Computed values

DFT (LDA) run on AbbA/BaC-stacked PtSSe over GaS (Se, Pt and S planes from the bottom up), sites lettered from the bottom, anions in capitals, strained to a common lattice (remark: not checked against measurements) finished: valence band maximum relative to the vacuum above = -6.476 eV, conduction band minimum relative to the vacuum above = -5.027 eV
DFT (LDA) run on 2L MoSSe (SeMoS–SMoSe, AbA BcB stacking), at +2% biaxial strain, sites lettered from the bottom, anions in capitals (remark: not checked against measurements) finished: valence band maximum relative to the vacuum above = -4.688 eV, conduction band minimum relative to the vacuum above = -4.196 eV
r2SCAN+rVV10 run on SnSSe stacked AbC BaC on a ZrSe2 layer, its S side down and Se side up (S-Sn-Se), sites lettered from the bottom, anions in capitals, strained to a common lattice (remark: not checked against measurements) finished: valence band maximum relative to the vacuum above (at Γ) = -5.714 eV, share of the valence band maximum on layer 1 from the bottom = 100 %, share of the valence band maximum on layer 2 from the bottom = 0.00 %, conduction band minimum relative to the vacuum above (at M) = -5.168 eV, share of the conduction band minimum on layer 1 from the bottom = 31 %, share of the conduction band minimum on layer 2 from the bottom = 69 %
DFT (LDA) run on a 6-layer stack of WSe2 in AbA CaC AbA BcB AbA BcB stacking, sites lettered from the bottom, anions in capitals (remark: not checked against measurements) finished: valence band maximum relative to the vacuum above = -5.101 eV, conduction band minimum relative to the vacuum above = -4.163 eV